DFT results

- TiSnSSe3 [P3m1], neutral H interstitial, 24 atoms per supercell, pure elements as reference: PBE+D3(BJ) formation energy E_f 0.10 eV
- γ-copper(I) chloride: PBE formation energy -0.41 eV/atom; vs experimental value: formation enthalpy = -137.2 kJ/mol